Calculated properties

Task: estimate the DFT-r2SCAN result for Ti2SiO6 in P-31m.
Answer: calculated VBM–CBM gap 1.7 eV

Q: What does DFT-r2SCAN give for ZrNb2N2 in P63/mmc?
A: The formation energy is -1.3 eV atom⁻¹.

Task: estimate the r2SCAN+rVV10 result for ZrTa2O7 in P2_1/c.
Answer: formation energy -3.3 eV atom⁻¹

Q: What does r2SCAN+rVV10 give for Nb3Rh2As2 in C2/m?
A: The D_calc is 9.56 g/cm3, the decomposition energy ΔEd (compound minus competing phases) is 86 meV atom⁻¹, the cohesive energy of the solid is 6.06 eV atom⁻¹ and the DOS at EF is 0.43 per eV per atom.

Q: What does r2SCAN+rVV10 give for LaSbTe3 in R3m?
A: The net magnetization is 0.0 μB per atom.

Q: What does DFT-r2SCAN give for HfTiN in Cmmm?
A: The modulus of rigidity is 114 GPa and the modulus of elasticity in tension is 290 GPa.

Q: What does DFT-r2SCAN give for Re3OsN in Pmm2?
A: The calculated VBM–CBM gap is 0.0 eV.

Task: estimate the DFT-r2SCAN result for ZnGaAlO4 in P3m1.
Answer: formation energy -2.3 eV atom⁻¹

Q: What does DFT-r2SCAN give for monoclinic silver orthovanadate?
A: The r2SCAN high-frequency relative permittivity is 5.71.

Q: What does r2SCAN+rVV10 give for Pb2F3 in P4/nmm?
A: The formation energy is -2.1 eV atom⁻¹.

Q: What does r2SCAN+rVV10 give for GaSb3O6 in P-1?
A: The calculated smallest direct gap is 2.67 eV.

Q: What does DFT-r2SCAN give for KWO3 in Pm-3m?
A: The bulk modulus B0 is 226 GPa.